Task: estimate the HSE06 result for KCuRhF<sub>6</sub> (Imma).
Answer: calculated band gap 3.46 eV

Task: estimate the r²SCAN result for HfZr2TiO (P4/mmm).
Answer: states at the Fermi level 0.94 per eV per atom

Q: What does r²SCAN give for CaIr<sub>2</sub>Al<sub>2</sub> (P4/mbm)?
A: The formation energy is -0.82 eV per atom.

Task: estimate the r2SCAN+rVV10 result for Sc<sub>3</sub>SbTe<sub>2</sub> (Immm).
Answer: electrons per atom (filled shells, Sc 3d) 1.9, band centre from the Fermi level (filled shells, Sc 3d) -2.84 eV, electrons per atom (filled shells, Sb 5s) 1.6, band centre from the Fermi level (filled shells, Sb 5s) -10.23 eV, electrons per atom (filled shells, Sb 5p) 4.1 and band centre from the Fermi level (filled shells, Sb 5p) -3.26 eV

Q: What does r2SCAN + spin-orbit coupling give for HgO (P3<sub>2</sub>21)?
A: The valence spin splitting is 67 meV and the conduction spin splitting is 20 meV.

Q: What does HSE06 give for Ag<sub>2</sub>CuCdBr<sub>6</sub> (P1)?
A: The sizes of the largest moments within atomic spheres (Cu) is 0.56 μB.

Q: What does r2SCAN + spin-orbit coupling give for C<sub>6</sub>H<sub>2</sub>CdN<sub>2</sub>O<sub>4</sub> (P2<sub>1</sub>/c)?
A: The r2SCAN gap with the coupling is 2.45 eV.

Task: estimate the r2SCAN+rVV10 result for ZrPTe (P4/nmm).
Answer: states at Fermi level with spin-orbit coupling 0.23 per eV per atom

Task: estimate the HSE06 result for Ge<sub>5</sub>SbTe<sub>7</sub> (Cm).
Answer: calculated band gap with spin-orbit coupling 0.00 eV

Task: estimate the r²SCAN result for Y4Al2S (C2/m).
Answer: elastic constant (C46) 11.4 GPa

Task: estimate the r²SCAN result for RuPt3 (P4/nmm).
Answer: bulk modulus 286 GPa

Task: estimate the r2SCAN+rVV10 result for CsNp2Se6 (C2/m).
Answer: electrons per atom (filled shells, Cs 5p) 6.0, band centre from the Fermi level (filled shells, Cs 5p) -9.19 eV, electrons per atom (filled shells, Np 6d) 2.2, electrons per atom (filled shells, Np 5f) 4.1, band centre from the Fermi level (filled shells, Np 5f) -0.86 eV and electrons per atom (filled shells, Se 4p) 4.4

Task: estimate the r2SCAN+U shifted to the HSE06 gap result for ZnFe(O2)F5 (Imma).
Answer: onset of direct absorption at 1 per μm 4.94 eV, calculated onset above band gap 0.34 eV, onset of direct absorption at 10 per μm 5.74 eV, direct absorption at 589 nm 0.00 per μm and efficiency of an ideal solar cell 0.5 μm thick by direct absorption 0.0 %

Task: estimate the HSE06 result for TaOBr<sub>2</sub>Cl (C2/m).
Answer: calculated least direct gap 3.48 eV, calculated band gap with spin-orbit coupling 3.34 eV and calculated least direct gap with spin-orbit coupling 3.34 eV

Task: estimate the r²SCAN result for tetragonal Ce4 S5 U1 (I4/m).
Answer: calculated band gap with spin-orbit coupling 0.00 eV

Task: estimate the r²SCAN result for K2CaV2O7 (P-1).
Answer: energy above hull 0.0 meV/atom, cohesive energy 5.50 eV/atom and density 2.87 g/cm³

Task: estimate the r2SCAN shifted to the HSE06 gap result for KNa2AlH6 (R3).
Answer: refractive index at 589 nm (across c) 1.73 and refractive index at 589 nm (along c) 1.72

Q: What does r2SCAN+rVV10 give for C12H24Br2N6S3Zn (R3)?
A: The bulk over shear modulus is 2.19, the longitudinal sound speed is 3.69 km/s, the transverse sound speed is 1.96 km/s, the mean sound speed is 2.19 km/s, the Debye temperature is 296 K and the minimum lattice thermal conductivity is 0.87 W/(m K).

Q: What does r²SCAN give for KIn<sub>4</sub> (I4/mmm)?
A: The wavelength (dip in reflectance) is 440 nm and the reflectance (dip in reflectance) is 55 %.

Q: What does r²SCAN give for Ra<sub>2</sub>SrOsO<sub>6</sub> (I4/m)?
A: The nearest neighbours (Os–O) is 1.92 Å, the nearest neighbours (Sr–O) is 2.40 Å and the nearest neighbours (Ra–O) is 3.05 Å.

Q: What does r²SCAN give for Zr4AlSnN2 (P-6m2)?
A: The plasma frequency is 4.28 eV, the rms Fermi velocity is 5.73 ×10⁵ m/s, the resistivity times mean free path is 16.4 ×10⁻¹⁶ Ω m², the lowest plasma frequency is 2.93 eV, the highest plasma frequency is 4.81 eV and the resistivity times mean free path along best axis is 13.8 ×10⁻¹⁶ Ω m².

Task: estimate the r²SCAN result for Ba7Ru4O15Cl2 (R-3m).
Answer: shear modulus 28.7 GPa, Young's modulus 75.6 GPa, Poisson ratio 0.32, density 5.51 g/cm³, hydrostatic bulk modulus 68.7 GPa and universal anisotropy index 1.4

Task: estimate the r²SCAN result for rhombohedral Na7 S6 U1 (R3).
Answer: electron mass (in the ab plane) 6.6 m_e

Q: What does r2SCAN + spin-orbit coupling give for Ca3LaBi3 (P213)?
A: The valence spin splitting is 0.00 meV and the conduction spin splitting is 27 meV.

Task: estimate the r²SCAN result for Y<sub>2</sub>IrGe<sub>6</sub> (Cmce).
Answer: mean Bader charge (Y) 1.71 e, mean Bader charge (Ir) -1.40 e and mean Bader charge (Ge) -0.34 e

Task: estimate the r2SCAN + spin-orbit coupling result for C13H10N4O (P-1).
Answer: valence spin splitting 0.00 meV, valence spin splitting coefficient α 0.00 eV Å, conduction spin splitting 0.00 meV and conduction spin splitting coefficient α 0.00 eV Å

Q: What does r²SCAN give for TiRuC (P-62m)?
A: The interband ε2 (3 eV) is 28 and the interband ε2 (5 eV) is 13.

Task: estimate the r²SCAN result for Nb<sub>4</sub>Co<sub>5</sub>As<sub>5</sub> (I-4).
Answer: gap slope with pressure 2.5 meV/GPa, calculated gap slope with log volume -0.43 eV, calculated least direct gap slope with log volume -0.87 eV and hydrostatic bulk modulus 170 GPa

Task: estimate the r2SCAN+rVV10 result for C<sub>16</sub>H<sub>10</sub>BrNO<sub>3</sub> (P-1).
Answer: electrons per atom (filled shells, N 2p) 3.7, band centre from the valence band top (filled shells, N 2p) -6.17 eV, electrons per atom (filled shells, Br 4p) 5.0 and band centre from the valence band top (filled shells, Br 4p) -2.67 eV

Q: What does r²SCAN give for Ba4In3Al (Pmm2)?
A: The mean Bader basin volume (Ba) is 34.8 Å³, the mean Bader basin volume (In) is 47.6 Å³ and the mean Bader basin volume (Al) is 43.2 Å³.

Task: estimate the HSE06 result for Pb<sub>2</sub>SICl (P3m1).
Answer: calculated band gap 2.40 eV

Task: estimate the r²SCAN result for Tl2Ta2O7 (Fd-3m).
Answer: mean Bader basin volume (Tl) 19.9 Å³, mean Bader basin volume (Ta) 9.0 Å³ and mean Bader basin volume (O) 13.1 Å³